First-principles data

Calculations on a film of I4/mcm Mo$_5$Ge$_3$(100) on P2$_1$ HfZrO$_4$(001) [ferroelectric hafnia (100)] with r2SCAN+rVV10 yield a minimum atom–atom distance between film and substrate of 2.16 angstrom and a dipole potential step across the interface of -0.114 eV.
With r2SCAN+rVV10 with HSE06 band edges, we obtain for P4$_2$/mnm MgF$_2$(100) on Fd-3m Ge(100) a valence band step from Ge to MgF$_2$ of -6.69 eV and a conduction band step from Ge to MgF$_2$ of 2.27 eV.
With r2SCAN+rVV10, we obtain for monolayer WSSe (S side down) contacted by TaN(100) an unrelaxed work of separation W$_{sep}$ of 1.44 J m-2, an out-of-plane spacing between the 2D layer and the electrode of 2.66 angstrom, a contact work function of 3.12 eV and a vacuum level change (sheet-covered minus bare surface) of 0.720 eV.
Calculations on I4/mmm Ba$_2$ZrO$_4$(001) on I4/m Ba$_2$CaWO$_6$(001) with r2SCAN+rVV10 with HSE06 band edges yield a valence band step from Ba$_2$CaWO$_6$ to Ba$_2$ZrO$_4$ of 0.200 eV and a conduction band step from Ba$_2$CaWO$_6$ to Ba$_2$ZrO$_4$ of 0.565 eV.
With r2SCAN+rVV10, we obtain for a film of P6$_3$/mmc Nb$_2$AlC(0001) on R-3m Ge$_4$As$_2$Te$_7$(0001) a minimum atom–atom distance between film and substrate of 2.71 angstrom and a dipole potential step across the interface of 0.303 eV.
Calculations on Pm-3m PbTiO$_3$(110) on R-3c AlF$_3$(10-14) with r2SCAN+rVV10 with HSE06 band edges yield a valence band step from AlF$_3$ to PbTiO$_3$ of 3.93 eV and a conduction band step from AlF$_3$ to PbTiO$_3$ of -4.11 eV.
Calculations on 1L-HfSe$_2$/1L-PtTe$_2$ with r2SCAN+rVV10 with HSE06 band edges (remark: unreliable, as it has next to no gap) yield a conduction band step from PtTe$_2$ to HfSe$_2$ of -0.703 eV.
Calculations on a film of P-3m1 ZrTe$_2$(0001) on Imma Zn$_2$SnO$_4$(101) [spinel (111)] with r2SCAN+rVV10 yield a minimum atom–atom distance between film and substrate of 2.50 angstrom and a dipole potential step across the interface of 0.118 eV.
Calculations on monolayer InSe contacted by Sc(0001) with r2SCAN+rVV10 (remark: the sheet didn't stay whole) yield an unrelaxed work of separation W$_{sep}$ of 6.73 J m-2, an out-of-plane spacing between the 2D layer and the electrode of 1.46 angstrom, a contact work function of 3.61 eV and a vacuum level change (sheet-covered minus bare surface) of 1.46 eV.
Calculations on Fm-3m KF(100) on C2/m Ga2O3(100) with r2SCAN+rVV10 with HSE06 band edges yield a valence band step from Ga$_2$O$_3$ to KF of -1.88 eV and a conduction band step from Ga$_2$O$_3$ to KF of 2.35 eV.
Calculations on a film of I-42d CuAlTe$_2$(110) on P31c Ge$_3$N$_4$(10-10) with r2SCAN+rVV10 yield a work of separation of 1.63 J m-2, a minimum atom–atom distance between film and substrate of 1.78 angstrom and a dipole potential step across the interface of -0.648 eV.
Calculations on a film of Fm-3m ThN(100) on Pnma SrSnO$_3$(010) with r2SCAN+rVV10 yield a minimum atom–atom distance between film and substrate of 2.09 angstrom and a dipole potential step across the interface of -0.714 eV.
Calculations on triclinic Ag17 Cu23 [P1] with DFT-r2SCAN yield a modulus of rigidity (G) of 30 GPa and a Young's modulus E of 83 GPa.
With r2SCAN+rVV10, we obtain for a film of Fm-3m Cu(100) on Pm-3m KZnF$_3$(100) a minimum atom–atom distance between film and substrate of 2.29 angstrom and a dipole potential step across the interface of 0.233 eV.
Calculations on tetragonal Hf1 Mo1 N1 [P4/nmm] with DFT-r2SCAN yield a crystal density of 12.15 g/cm3, an energy above the convex hull of competing phases of 35 meV/atom, a cohesive energy E$_c$ of 6.87 eV atom⁻¹ and a density of states at the Fermi level of 0.35 per eV per atom.
With HSE06 + spin-orbit coupling, we obtain for the interface of GaAsSb (Sb content 25%) with AlAsSb (Sb content 25%) grown on AlAs$_{0.75}$Sb$_{0.25}$(110) a conduction band step from GaAs$_{0.75}$Sb$_{0.25}$ to AlAs$_{0.75}$Sb$_{0.25}$ of 0.327 eV, a valence band step from AlAs$_{0.75}$Sb$_{0.25}$ to GaAs$_{0.75}$Sb$_{0.25}$ of 0.507 eV, a calculated band gap of GaAs$_{0.75}$Sb$_{0.25}$ of 0.790 eV and a calculated band gap of AlAs$_{0.75}$Sb$_{0.25}$ of 1.62 eV.
Calculations on Pnma PtSi(011) on a P3$_1$21 BaZnO$_2$(0001) substrate, lattice match 2 with r2SCAN+rVV10 with HSE06 band edges (remark: this method failed a lab check: a barrier's change between two metals on one substrate) yield an electron Schottky barrier of 0.815 eV and a hole Schottky barrier of 3.17 eV.
Calculations on Pnma CaZrO3(010) on Pm-3m BaSnO3(100) with r2SCAN+rVV10 yield a work of separation of 2.83 J m-2, a minimum atom–atom distance between film and substrate of 2.01 angstrom and a dipole potential step across the interface of -0.345 eV.
Calculations on Fm-3m Pt(111) on Pna21 ZnSiN2(100) with r2SCAN+rVV10 with HSE06 band edges (remark: this method failed a lab check: a barrier's change between two metals on one substrate) yield an electron Schottky barrier of 2.94 eV and a hole Schottky barrier of 1.94 eV.
Calculations on a film of Pm-3m TaIr$_3$(111) on P6$_3$/mmc Sc$_2$O$_2$S(0001) with r2SCAN+rVV10 yield a minimum atom–atom distance between film and substrate of 2.01 angstrom and a dipole potential step across the interface of 1.59 eV.
With r2SCAN+rVV10 with HSE06 band edges, we obtain for P43212 SiO2(001) on F-43m BN(110) a valence band step from BN to SiO$_2$ of -0.955 eV and a conduction band step from BN to SiO$_2$ of 0.844 eV.
With r2SCAN+rVV10, we obtain for F-43m CdTe(100) on P21/c ZrO2(11-1) a work of separation of 0.452 J m-2, a minimum atom–atom distance between film and substrate of 2.32 angstrom and a dipole potential step across the interface of 0.684 eV.
Calculations on 1L-InOCl/1L-PtSTe with HSE06 with r2SCAN's spin-orbit shift yield a calculated band gap of PtSTe of 1.23 eV and a calculated band gap of InOCl of 4.25 eV.
With r2SCAN+rVV10, we obtain for rhombohedral BaGeF6(11-20) grown on rhombohedral BaSnF6(11-20) a work of separation of 0.820 J m-2, a minimum atom–atom distance between film and substrate of 2.69 angstrom and a dipole potential step across the interface of 0.0740 eV.
Calculations on a film of Pm-3m MgAu(111) on P4/nmm PrSF(001) with r2SCAN+rVV10 yield a minimum atom–atom distance between film and substrate of 2.43 angstrom and a dipole potential step across the interface of -0.960 eV.
Calculations on I-42d AgAlTe$_2$(101) on Pm-3m CsHgF$_3$(100), lattice match 2 with r2SCAN+rVV10 with HSE06 band edges yield a valence band step from CsHgF$_3$ to AgAlTe$_2$ of 1.90 eV and a conduction band step from CsHgF$_3$ to AgAlTe$_2$ of 1.53 eV.
With r2SCAN+rVV10 with HSE06 band edges, we obtain for 1L-In2Se3-oct/1L-GeS (remark: unreliable, as it has next to no gap; this method failed a lab check: barrier for holes) a valence band step from In$_2$Se$_3$-oct to GeS of 1.14 eV.
With r2SCAN+rVV10, we obtain for Im-3m Ta(100) on R-3m CuAlO2(01-12) (remark: this method failed a lab check: work of separation) a work of separation of 2.11 J m-2.
Calculations on BAs(110) with a Zn overlayer with DFT-r2SCAN yield a specific interface energy γ$_i$ of 1.01 J m-2.
Calculations on P6/mmm ThIr$_5$(0001) on a P2$_1$2$_1$2$_1$ GeF$_2$(101) substrate with r2SCAN+rVV10 with HSE06 band edges (remark: this method failed a lab check: a barrier's change between two metals on one substrate) yield an electron Schottky barrier of 2.37 eV and a hole Schottky barrier of 2.78 eV.
Calculations on a film of Cmcm TaB(010) on R-3m NaTlO$_2$(10-11) with r2SCAN+rVV10 (remark: this method failed a lab check: work of separation) yield a work of separation of 4.46 J m-2.
With r2SCAN+rVV10, we obtain for a film of P6$_3$/mmc Ti$_2$GaC(10-10) on Im-3m W(110), lattice match 2 a work of separation of 3.33 J m-2, a minimum atom–atom distance between film and substrate of 2.37 angstrom and a Φ(Ti$_2$GaC) − Φ(W) of -1.04 eV.